crystal & space group & system & theory & remark & result \\
\hline
H2CuSe2O6 & P21/c & - & PBEsol+DMFT & not the ground state & long-time d-shell moment in the paramagnet (maximum over sites) 0.922 μB; largest instantaneous d-electron local moment 0.969 μB \\
Rh3PtGa2 & P2/m & neutral Pt vacancy, 24-atom cell, from the pure elements & OFR2 & doubtful: it includes the strain energy of another functional's geometry & ΔE$_{f}$ 1.8 eV \\